DFT results

Task: estimate the r2SCAN result for FeSbTe (P21/c).
Answer: crystallographic density D_x 7.91 g/cm3, decomposition energy (negative if stable) 82 meV atom⁻¹, cohesive energy of the solid 3.17 eV/atom and DOS at the Fermi level 0.13 per eV per atom
In the lab, it shows a density of 7.97 g/cm³ (arsenopyrite type, 298 K, X-ray density).

Task: estimate the r2SCAN result for CdAu2Gd2 (P4/mbm).
Answer: crystallographic density D_x 11.37 g/cm3, decomposition energy (negative if stable) 2 meV atom⁻¹, cohesive energy of the solid 3.96 eV/atom and DOS at the Fermi level 0.66 per eV per atom

Task: estimate the r2SCAN result for Cs2P4O11 (C2).
Answer: crystallographic density D_x 3.06 g/cm3, decomposition energy (negative if stable) -15 meV atom⁻¹ and cohesive energy of the solid 5.04 eV/atom

Task: estimate the vdW-DF-cx result for ThNI (P4/nmm).
Answer: crystallographic density D_x 8.13 g/cm3 and decomposition energy (negative if stable) -339 meV atom⁻¹

Task: estimate the r2SCAN result for La2Pt2Sb (Cmmm).
Answer: crystallographic density D_x 10.39 g/cm3, decomposition energy (negative if stable) 44 meV atom⁻¹, cohesive energy of the solid 5.62 eV/atom and DOS at the Fermi level 0.51 per eV per atom

Task: estimate the r2SCAN result for Zr2Pt2In (P42/mnm).
Answer: crystallographic density D_x 11.76 g/cm3, decomposition energy (negative if stable) -21 meV atom⁻¹, cohesive energy of the solid 6.09 eV/atom and DOS at the Fermi level 0.53 per eV per atom

Task: estimate the r2SCAN result for PbCuLa (P6_3/mmc).
Answer: crystallographic density D_x 8.76 g/cm3, cohesive energy of the solid 4.08 eV/atom and DOS at the Fermi level 0.16 per eV per atom

Task: estimate the PBE result for CrGd2S4 (I-42d).
Answer: crystallographic density D_x 4.76 g/cm3, decomposition energy (negative if stable) 97 meV atom⁻¹ and cohesive energy of the solid 4.97 eV/atom